crystal & system & method & remark & result \\
\hline
a shorted capacitor of polar (Pca21) Hf0.5Zr0.5O2 (001) between Mo(110) electrodes & 8 cation planes thick, ordered alloy, bcc Mo strained to fit the film, abrupt single-domain model, polarization counted from cubic fluorite, with V in place of all the outermost cations and 1/2 O added for each outermost cation at its top interface, at the top electrode & RPBE on r2SCAN+rVV10 geometries & the same calculation in r2SCAN+rVV10 missed its lab check; sensitive to spin; includes any change in the interface's bonding & Φn(P away from electrode) − Φn(P toward electrode) -0.11 eV \\
shorted MIM capacitor with a wurtzite Al0.86B0.14N(0001) dielectric and Rh(111) electrodes & 8 cation layers thick, ordered alloy with minority cations in zigzag chains, fcc Rh strained to match the film, abrupt interfaces, single domain & PBEsol with a finer k-mesh on r2SCAN+rVV10 geometries & the same calculation in r2SCAN+rVV10 missed its lab check; includes any change in the interface's bonding & Φn(P away from electrode) − Φn(P toward electrode) 0.80 eV \\
short-circuited CoSi2/o-Hf0.5Zr0.5O2/CoSi2 heterostructure (polar Pca2_1 phase, Si-terminated electrodes, all layers (001)-oriented) & t = 12 cation layers, ordered alloy, fluorite CoSi2 strain-matched to the film, abrupt monodomain model, P = 0 for cubic fluorite & LDA on r2SCAN+rVV10 geometries & the same calculation in r2SCAN+rVV10 missed its lab check; the electrode is strained by up to 5.1%; includes any change in the interface's bonding & Φn(P away from electrode) − Φn(P toward electrode) -0.04 eV \\
Ir(111)/Pca2_1-Hf0.5Zr0.5O2(111)/Ir(111) junction in short circuit & 6 cation planes thick, ordered alloy, fcc Ir strained to fit the film, abrupt single-domain model, polarization counted from cubic fluorite, with 1/2 O added and 1/2 H added for each outermost cation at its top interface, at the bottom electrode & RPBE on r2SCAN+rVV10 geometries & the same calculation in r2SCAN+rVV10 missed its lab check; includes any change in the interface's bonding & Φn(P away from electrode) − Φn(P toward electrode) -0.09 eV \\
a shorted capacitor of polar (Pca21) HfO2 (001) between W(110) electrodes & 8 cation planes thick, bcc W strained to fit the film, abrupt single-domain model, polarization counted from cubic fluorite, with 1/2 H added for each outermost cation at its top interface, at the top electrode & r2SCAN+rVV10 & this method missed its lab check; includes any change in the interface's bonding & Φn(P away from electrode) − Φn(P toward electrode) -0.16 eV; effective screening length of the electrodes -0.012 angstrom \\
TiN/o-Hf0.5Zr0.5O2/TiN stack in short circuit ((001)-oriented Pca2_1 film, Ti-terminated (111) electrodes) & 8 cation planes thick, ordered alloy, rock-salt TiN strained to fit the film, abrupt single-domain model, polarization counted from cubic fluorite, with 1/6 O removed for each outermost cation at its top interface, at the bottom electrode & r2SCAN+rVV10 & this method missed its lab check; a band edge is near the Fermi level in r2SCAN+rVV10, so carriers may spill into the film; electrons in the film probably pin an interface's barrier; includes any change in the interface's bonding & Φn(P away from electrode) − Φn(P toward electrode) 0.45 eV \\
a shorted capacitor of polar (Pca21) ZrO2 (001) between Hf-ended HfN(111) electrodes & 8 cation planes thick, rock-salt HfN strained to fit the film, abrupt single-domain model, polarization counted from cubic fluorite & r2SCAN+rVV10 & this method missed its lab check; a band edge is near the Fermi level in r2SCAN+rVV10, so carriers may spill into the film; electrons in the film probably pin an interface's barrier; includes any change in the interface's bonding & Φn(P away from electrode) − Φn(P toward electrode) 0.76 eV \\
shorted MIM capacitor with a wurtzite Al0.67Sc0.33N(0001) dielectric and Mo(110) electrodes & 8 cation planes thick, ordered alloy with zigzag chains of the rarer cation, bcc Mo strained to fit the film, single domain, with Si in place of all the outermost cations at its top interface, at the bottom electrode & PBEsol on r2SCAN+rVV10 geometries & the same calculation in r2SCAN+rVV10 missed its lab check; an interface reacted; includes any change in the interface's bonding & Φn(P away from electrode) − Φn(P toward electrode) -0.29 eV \\
TiN/o-ZrO2/TiN stack in short circuit ((001)-oriented Pca2_1 film, Ti-terminated (111) electrodes) & 8 cation planes thick, rock-salt TiN strained to fit the film, abrupt single-domain model, polarization counted from cubic fluorite, with 1/2 H added for each outermost cation at its top interface, at the bottom electrode & spin-polarized r2SCAN+rVV10 on geometries relaxed without spin & the same calculation in r2SCAN+rVV10 missed its lab check; a band edge is near the Fermi level in r2SCAN+rVV10, so carriers may spill into the film; electrons in the film probably pin an interface's barrier; includes any change in the interface's bonding & Φn(P away from electrode) − Φn(P toward electrode) 0.61 eV \\
TaN/o-ZrO2/TaN stack in short circuit ((001)-oriented Pca2_1 film, Ta-terminated (111) electrodes) & 8 cation layers, rock-salt TaN strained to match the film, abrupt interfaces, single domain, polarization referenced to cubic fluorite & RPBE on r2SCAN+rVV10 geometries & the same calculation in r2SCAN+rVV10 missed its lab check; an electrode reconstructed; includes any change in the interface's bonding & Φn(P away from electrode) − Φn(P toward electrode) -0.72 eV \\
shorted FeCAP made of (001)-oriented Pca21 Hf0.5Zr0.5O2 and W(110) electrodes & 8 cation planes thick, ordered alloy, bcc W strained to fit the film, abrupt single-domain model, polarization counted from cubic fluorite, with 1/6 O added for each outermost cation at its top interface, at the bottom electrode & TASK on r2SCAN+rVV10 geometries & the same calculation in r2SCAN+rVV10 missed its lab check; includes any change in the interface's bonding & Φn(P away from electrode) − Φn(P toward electrode) -0.49 eV \\
a shorted capacitor of polar (Pca21) HfO2 (001) between Mo(110) electrodes & 8 cation planes thick, bcc Mo strained to fit the film, abrupt single-domain model, polarization counted from cubic fluorite, with 1 O removed for each outermost cation at its top interface, at the top electrode & PBEsol with a finer k-mesh on r2SCAN+rVV10 geometries & the same calculation in r2SCAN+rVV10 missed its lab check; includes any change in the interface's bonding & Φn(P away from electrode) − Φn(P toward electrode) 0.92 eV \\
a shorted capacitor of polar (Pca21) Hf0.5Zr0.5O2 (001) between O-ended RuO2(100) electrodes & 8 cation planes thick, ordered alloy, rutile RuO2 strained to fit the film, abrupt single-domain model, polarization counted from cubic fluorite, with 1/2 O removed and 1/2 F added for each outermost cation at its top interface, at the top electrode & TASK on r2SCAN+rVV10 geometries & the same calculation in r2SCAN+rVV10 missed its lab check; an electrode reconstructed; sensitive to spin; includes any change in the interface's bonding & Φn(P away from electrode) − Φn(P toward electrode) 1.07 eV \\
shorted parallel-plate capacitor made of (0001)-oriented WZ ZnO and (111)-oriented, hafnium-terminated HfN electrodes & 8 cation layers thick, rock-salt HfN strained to match the film, single domain & LDA on r2SCAN+rVV10 geometries & the same calculation in r2SCAN+rVV10 missed its lab check; an interface reacted; sensitive to the k-mesh; a band edge is near the Fermi level in r2SCAN+rVV10, so carriers may spill into the film; includes any change in the interface's bonding & Φn(P away from electrode) − Φn(P toward electrode) 0.15 eV \\